{"compound": "S1 Se2 Te1 Zr2", "system": "isolated sheet", "method": "RPBE", "remark": "doubtful: it includes the strain energy of another functional's geometry", "energy of mixing from ZrSSe and ZrTeSe as such sheets [meV/atom]": 4.376}
{"compound": "S3 Se4 Te1 Zr4", "system": "isolated sheet", "method": "HSE06 hybrid DFT", "remark": "doubtful: it includes the strain energy of another functional's geometry", "energy of mixing from ZrSSe and ZrTeSe as such sheets [meV/atom]": -2.124}